{"compound": "Pr5Sn4", "space_group": "No. 62", "system": "119Sn Mössbauer spectrum", "method": "r²SCAN", "average isomer shift relative to CaSnO3 or SnO2 [mm/s]": 1.90}
{"compound": "La2Rh4Sn3Sb", "space_group": "No. 115", "system": "119Sn Mössbauer spectrum", "method": "r²SCAN", "average isomer shift relative to CaSnO3 or SnO2 [mm/s]": 1.68}